Simulation summary

formula & case & method & remark & transition-state level on the energy profile, with the gas-phase reactant as zero [eV] \\
\hline
the reaction SiHCl3* → SiCl3* + H* on Mo(110) & - & RPBE//rev-vdW-DF2 & it probably has a faster way to split; the saddle is mainly another motion than the bond's breaking; the top lies below the separated reactants or products & 0.38 \\
reaction RuCp2* → Ru(cyclo[CCHCHCHCH])(Cp)* + H* on Ru(0001) precovered with 5.0 O per nm² & supercell area of 1.59 nm² & r2SCAN+rVV10//rev-vdW-DF2 & the same calculation in rev-vdW-DF2 missed its lab check on clean surfaces' barriers; any barrier to entering the layer is left out & -1.00 \\
decomposition step of surface-bound cyclic CH(CH$_{3}$)CH$_{2}$CH$_{2}$CH$_{2}$CH$_{2}$ to cyclic C(CH$_{3}$)CH$_{2}$CH$_{2}$CH$_{2}$CH$_{2}$ plus adsorbed H on Rh(211) & - & RPBE//rev-vdW-DF2 & - & 1.01 \\
elementary step SiHCl$_{3}$* → SiCl$_{3}$* + H* on the Si termination of tetragonal MoSi$_{2}$(112) at 12.1 nm⁻² O precoverage & supercell area of 1.24 nm² & r2SCAN+rVV10//rev-vdW-DF2 & the same calculation in rev-vdW-DF2 missed its lab check on clean surfaces' barriers; the layer has a lower arrangement that the search missed; the surface itself rearranges; may include a further rebuilding of the surface; only an estimate, as no saddle converged & 0.37 \\
Ir(CH$_{2}$CHCH$_{2}$)(CO)$_{3}$* fragmentation step giving Ir(CO)$_{3}$* + CH$_{2}$CHCH$_{2}$* on an Ir(111) slab & - & rev-vdW-DF2 & this method missed its lab check; it probably has a faster way to split & -3.34 \\